DFT results

Q: What does RS-DDH give for neutral interstitial Se in ZnInGaSe₃Te (P1) (35 atoms per supercell)?
A: The theoretical largest energy gap near the Fermi level is 1.906 eV and the theoretical HOMO-LUMO energy gap ΔE_HL is 1.906 eV.